Calculated properties

crystal & space group & system & functional & remark & result \\
\hline
BiTaS4 & C2/m & - & rev-vdW-DF2 & - & density of states within about 0.2 eV of the Fermi level 0.099 states/eV per atom \\
In6GaP7 & R3 & - & r²SCAN & - & computed smallest direct gap 1.164 eV \\
CdTlN$_{3}$O$_{6}$ & R3, #146 & - & PBEsol & doubtful & hole mass (harmonic mean over directions) 1.452 m_e \\
γ-TiAl & P4/mmm & +1.5% uniaxial strain along [110] & PBEsol & - & lowest optical phonon at the zone centre (negative if imaginary) 265.0 cm⁻¹ \\